r2SCAN on HSE06 geometries gives the complex formed by a beryllium-on-gallium substitution and a gallium monovacancy (Be_{Ga}–V_{Ga}) in wurtzite GaN (charge -2, spin 1, about C1 symmetry, nucleus: Ga with 4 N at 1.92 to 1.95 Å, 3.94 Å from the atom with the most spin) a nuclear quadrupole coupling constant (NQCC) of gallium-69 of -10.1 MHz and a site spin magnetisation (Voronoi-cell integration) of -0.004 electrons.